r²SCAN gives the Al3 Mg1(001) surface in P4/mmm an E_surf of 1.0 J/m^2.
Boltzmann equation in r2SCAN, with Sc's mass set to 175 gives AgScV2Te4 in P21/m (temperature: 300, mass of: Sc, mass: 175.0) (remark: without scattering by spins) a κl,avg (300 K, BTE, r2SCAN, mass of one element modified) of 0.73 W m⁻¹ K⁻¹, a largest principal value of the r2SCAN BTE lattice thermal conductivity tensor at room temperature with the mass of one element artificially altered of 0.91 W m⁻¹ K⁻¹, a minimum over directions of the lattice thermal conductivity κl at room temperature from r2SCAN Boltzmann transport with mass substitution on one element of 0.51 W m⁻¹ K⁻¹, a r2SCAN-BTE phonon thermal conductivity anisotropy factor (highest/lowest direction) at room temperature after changing the atomic mass of one element of 1.79, a direction-averaged κL at room temperature without isotope scattering (r2SCAN phonon BTE, modified atomic mass for one element) of 0.73 W m⁻¹ K⁻¹ and a κph,a (300 K, r2SCAN BTE, modified mass for one atomic species) of 0.75 W m⁻¹ K⁻¹.